Calculated properties

Compound, Symmetry, System, Functional, Remark, Result
GeSi2, Imma, -, r2SCAN, -, net magnetic moment μ 0.00 Bohr magnetons per atom
monoclinic CaMg7Ni2O10, C2/m, -, r²SCAN+U+rVV10, -, E_form -2.68 eV per atom
B2 VMn, -, elements: metals, r2SCAN, -, lowest antisite pair formation energy 0.79 eV
Hg2(S3)(SO4), P21/m, -, r²SCAN+rVV10, -, E_form -0.71 eV per atom
monoclinic SrBeGeO4, Cc, -, r2SCAN, -, volumetric mass density 4.36 g cm⁻³; decomposition energy ΔEd (compound minus competing phases) 15 meV per atom; cohesive energy Ec 5.59 eV per atom
tetragonal Ta2NbW4Re2, I4/mmm, (109) surface, r2SCAN, -, WF 4.79 eV
Ba2In2Te3, R-3m, (10-17) surface, r²SCAN+rVV10, -, surface formation energy 0.34 J/m2
tetragonal CsSc4FeIrTe2, P4/mmm, non-spin-polarized, r2SCAN, -, volumetric mass density 5.69 g cm⁻³; cohesive energy Ec 4.61 eV per atom; density of states at the Fermi level 0.328 per eV per atom
cubic Tb6YTe8, Fm-3m, (100) surface, r²SCAN+rVV10, -, surface formation energy 0.59 J/m2
Hf3Zr3O10Se2, Pc, -, HSE06, -, calculated energy gap 2.39 eV
tetragonal Zr2Sn5Te2, I4/mmm, -, r2SCAN, -, volumetric mass density 7.12 g cm⁻³; decomposition energy ΔEd (compound minus competing phases) 169 meV per atom; cohesive energy Ec 3.91 eV per atom; density of states at the Fermi level 0.29 per eV per atom
orthorhombic NiCu4Zn, Cmmm, (131) surface, r2SCAN, -, r²SCAN adsorption energy E_ads of molecularly adsorbed H2 -0.47 eV
tetragonal NiPd3Be4, P4/mmm, compare: mixture, LDA, -, V0 (LDA) 10.10 Å³ per atom; LDA formation energy -0.592 eV per atom
PbP2N4, Pna21, (010) surface, r²SCAN+rVV10, -, surface formation energy 1.40 J/m2
Cu15TaNb4S20, P-42m, Zr on Nb's site, "the study of a defect (r²SCAN, against HSE06's band edges)", -, "energy of formation of the defect with the Fermi energy at the gap centre, in the growth limit that favours it 0.71 eV"
Co2Pt5B2, P-3m1, -, LDA, the magnetic order is undecided, maximum magnetic moment on an individual atom 1.80 μ_B; magnetization 0.00 T; unsigned degree of spin polarisation at EF 0.00 %; E(lowest non-FM order) − E(FM) -2 meV per magnetic atom
Ca2Pd5O12, P-1, -, r2SCAN, -, calculated direct band gap 1.40 eV
orthorhombic Th2CmO6, Immm, -, HSE06, -, calculated direct band gap 1.59 eV
orthorhombic ZrSn2N4, Imma, -, HSE06, -, calculated energy gap 1.60 eV
tetragonal CuGa2AsSe2, I-4m2, -, "the study of doping limits (r²SCAN, against HSE06's band edges)", -, EC − EF at the n-type doping limit 0.02 eV; p-type Fermi-level pinning energy above the valence-band maximum -0.13 eV
Ti4CoBe3, R-3m, (10-10) surface, r2SCAN, -, WF 3.76 eV
Ba4P2S, Cc, (010) surface, r2SCAN, -, r²SCAN adsorption energy E_ads of molecularly adsorbed H2 -0.10 eV
cubic Dy2Hf2O7, Fd-3m, -, DD-RSH-CAM, 4f levels left out, calculated energy gap 5.89 eV
TiTa2CN2, P63mc, -, r2SCAN, -, E_form -1.31 eV per atom
Sr3Cd2As2Se2, R-3m, -, HSE06, -, calculated direct band gap 1.38 eV; calculated Eg^SOC 1.28 eV
CaHf2(CN2)2N2, R-3m, (01-15) surface, "G0W0 from r²SCAN, with the vacuum from r²SCAN", -, "IP (G0W0, most stable surface) 6.12 eV; depth of the G0W0 quasiparticle conduction band edge below the vacuum level 2.25 eV"
tetragonal VCuSi, P4/nmm, -, LDA, -, mean atomic volume 12.1 Å³ per atom
Pd3PtSb4, P2/m, (110) surface, RPBE, "on (110), next to Pd, Pt and Sb", "E_ads(dissociated H2, adjacent fragments, RPBE) 0.42 eV"
tetragonal TaNi2Ru, P42/mmc, (001) surface, r2SCAN, -, surface formation energy 2.97 J/m2
trigonal Ni6Co2O9, P-31m, (2-1-11) surface, r2SCAN, -, surface formation energy 1.40 J/m2
monoclinic Ca11CuCo8Ge12O48, C2, -, r²SCAN+U, -, G 81 GPa; modulus of elasticity in tension 205 GPa
monoclinic In2Se3, Cm, -, r²SCAN+rVV10, -, energy of exfoliation 36.1 meV/Å^2; non-dispersion part of the exfoliation energy 21.5 meV/Å^2